Simulation summary

* Ni15PdAl4 [P4/mmm]: r2SCAN shear modulus 97 GPa, Young's modulus 251 GPa
* Ag4CdGe2S7 [Cc]: r2SCANh energy of formation -0.41 eV per atom
* Rh2FeSn [I4/mmm], double counting: fixed, kelvin: 600: r2SCAN+DMFT at 600 K with a fixed double counting magnetic ions' share of the states at the poorer edge of the gap by DMFT, taken as 0 if there is no gap or a wide band sets it 0.00 %
* Li2Cu3Zn [R-3m], (01-12) surface: r2SCAN work function 3.82 eV